Compound, Symmetry, Case, Method, Remark, Result
hexagonal TiMo3Se8, "P-6m2, #187", -, MVS, -, density of states within about 0.4 eV of the Fermi energy 0.151 states/eV per atom
Hf2NbS3Te3, P3m1, -, HSE12s, -, density of states within about 0.4 eV of the Fermi energy 0.349 states/eV per atom
triclinic TiMoSeTe3, "P-1, #2", "neutral interstitial copper atom, 24 atoms/cell", rVV10, "doubtful: the average over energy may be far from the value at the Fermi level itself, and can even change the other way", density of states within about 0.4 eV of the Fermi energy 0.582 states/eV per atom
rhombohedral Hf2Ta5C7, "R-3m, #166", "boron incorporated on the carbon sublattice (site 4 of 4), 4.76% B substitution", r2SCAN-L, -, density of states within about 0.4 eV of the Fermi energy 0.276 states/eV per atom
Ca2Au3InAl4, P-4m2, "Ge substituting for In, 1 in 4", WC, -, density of states within about 0.4 eV of the Fermi energy 0.397 states/eV per atom
hexagonal Fe6BGe2, "P-62m, #189", "antimony incorporated on the germanium sublattice, 1 in every 6 substituted", HSE06 hybrid DFT, -, density of states within about 0.4 eV of the Fermi energy 0.345 states/eV per atom; spin polarisation near the Fermi level -22.85 %; total spin magnetic moment of the cell 45.96 μ_B; largest atomic spin magnetic moment 2.905 μ_B
hexagonal Zr3PdCu2Al3, "P-62m, #189", -, HSE06 hybrid DFT, -, density of states within about 0.4 eV of the Fermi energy 0.413 states/eV per atom
monoclinic Mg2La3In4, "C2/m, #12", -, HSE06 hybrid DFT, -, density of states within about 0.4 eV of the Fermi energy 0.489 states/eV per atom
tetragonal Sc3PdAg2, "P4/mmm, #123", "neutral scandium vacancy (14-fold site), 24 atoms/cell", DFT (PBEsol), -, density of states within about 0.4 eV of the Fermi energy 0.914 states/eV per atom
Ti5TaRu6, Immm, "neutral Ta-on-Ru antisite (next to 2 Ta and 6 Ti), 24-atom cell", DFT (PBEsol), "doubtful: the average over energy may be far from the value at the Fermi level itself, and can even change the other way", density of states within about 0.4 eV of the Fermi energy 0.374 states/eV per atom
orthorhombic NbTe5, "Cmcm, #63", -, r2SCAN+SOC, -, density of states within about 0.4 eV of the Fermi energy 0.457 states/eV per atom
hexagonal BaCrS3, "P63/mmc, #194", "antimony incorporated on the chromium sublattice, 1 in every 6 substituted", DFT (PBEsol), -, density of states within about 0.4 eV of the Fermi energy 0.404 states/eV per atom; spin polarisation near the Fermi level 68.42 %; total spin magnetic moment of the cell 9.012 μ_B; largest atomic spin magnetic moment 1.825 μ_B
cubic SrCu7O12, "Im-3, #204", "nickel incorporated on the copper sublattice (4-fold site), 1 in every 14 substituted", DFT (PBEsol), -, density of states within about 0.4 eV of the Fermi energy 0.608 states/eV per atom; spin polarisation near the Fermi level -8.54 %; total spin magnetic moment of the cell 1.259 μ_B; largest atomic spin magnetic moment 0.704 μ_B
trigonal Pd13Tl9, "P-3m1, #164", "neutral palladium vacancy (site 1 of 4), 44 atoms/cell", r2SCAN+SOC, -, density of states within about 0.4 eV of the Fermi energy 0.365 states/eV per atom
orthorhombic Pt3Ge2, "Cmcm, #63", "tin incorporated on the germanium sublattice (7-fold site), 1 in every 12 substituted", r2SCAN meta-GGA, -, density of states within about 0.4 eV of the Fermi energy 0.373 states/eV per atom
orthorhombic Hf3TiC3N, "Amm2, #38", -, r2SCAN meta-GGA, -, density of states within about 0.4 eV of the Fermi energy 0.186 states/eV per atom
hexagonal Mg3Ir2RhSn3, "P-62m, #189", "neutral native rhodium interstitial, 27 atoms/cell", r2SCAN meta-GGA, -, density of states within about 0.4 eV of the Fermi energy 0.434 states/eV per atom
Ge2SbSe3, P-1, "Al substituting for Ge (3-fold site), 1 in 12", TM, -, density of states within about 0.4 eV of the Fermi energy 0.231 states/eV per atom
cubic Fe7Al4Ge6, "Im-3m, #229", "copper incorporated on the iron sublattice (6-fold site), 1 in every 14 substituted", DFT (PBEsol), -, density of states within about 0.4 eV of the Fermi energy 0.622 states/eV per atom; spin polarisation near the Fermi level -57.06 %; largest atomic spin magnetic moment 1.371 μ_B
4H-silver, -, "tin substitutional (site 1 of 2), 1 in every 36 substituted", DFT (PBEsol), doubtful, density of states within about 0.4 eV of the Fermi energy 0.257 states/eV per atom
Y5BSe4, I4/m, "neutral B vacancy, 40-atom cell", DFT (PBEsol), -, density of states within about 0.4 eV of the Fermi energy 0.350 states/eV per atom
NbMo4SSe9, -, "neutral selenium vacancy (site 2 of 5) in a sheet, 30 atoms/cell", r2SCAN meta-GGA, -, density of states within about 0.4 eV of the Fermi energy 0.435 states/eV per atom
orthorhombic Y2Pt3ZnGa4, "C222, #21", "copper incorporated on the platinum sublattice (4-fold site), 1 in every 9 substituted", r2SCAN meta-GGA, -, density of states within about 0.4 eV of the Fermi energy 0.469 states/eV per atom
NiSi2, Fm-3m, "Mg substituting for Si, 1 in 32", r2SCAN+SOC, doubtful, density of states within about 0.4 eV of the Fermi energy 0.265 states/eV per atom
monoclinic Pt4Ag2Se7S, "C2, #5", two dopants in close proximity, GFN1-xTB (tight binding), -, density of states within about 0.4 eV of the Fermi energy 0.492 states/eV per atom; defect pairing energy (negative when pairing is favourable) -0.010 eV
trigonal Ti3TaAl2N2, "P3m1, #156", "neutral native nitrogen interstitial, 32 atoms/cell", r2SCAN meta-GGA, -, density of states within about 0.4 eV of the Fermi energy 0.399 states/eV per atom
tetragonal Ba4As, "I4/m, #87", -, DFT (PBEsol), -, density of states within about 0.4 eV of the Fermi energy 1.074 states/eV per atom
W2RhCo, I4/mmm, "Ti substituting for W, 1 in 16", SOGGA, -, density of states within about 0.4 eV of the Fermi energy 0.674 states/eV per atom
Pd7Cu, Fm-3m, "Fe substituting for Cu, 1 in 4", r2SCAN meta-GGA, doubtful, density of states within about 0.4 eV of the Fermi energy 1.058 states/eV per atom; total spin magnetic moment of the cell 14.52 μ_B
Heusler MnFe2Si, -, -, r2SCAN meta-GGA, -, density of states within about 0.4 eV of the Fermi energy 0.730 states/eV per atom; spin polarisation near the Fermi level 93.48 %; largest atomic spin magnetic moment 2.840 μ_B
orthorhombic MoPt6Ni5, "Cmmm, #65", "copper incorporated on the platinum sublattice (next to 2 Mo, 6 Ni and 4 Pt), 1 in every 18 substituted", r2SCAN meta-GGA, -, density of states within about 0.4 eV of the Fermi energy 0.915 states/eV per atom; spin polarisation near the Fermi level -39.60 %; largest atomic spin magnetic moment 0.887 μ_B
monoclinic Zr3C2O, "C2/m, #12", -, DFT (PBEsol), -, density of states within about 0.4 eV of the Fermi energy 0.267 states/eV per atom